According to r²SCAN+rVV10, the (0001) surface of sodium lead sulfide (Na2Pb3S4) (space group R-3m, no. 166) has a surface energy per unit area of 0.34 J m-2. According to r²SCAN, the wurtz-stannite GaCd2AgS4(010) surface has a surface energy per unit area of 0.40 J m-2.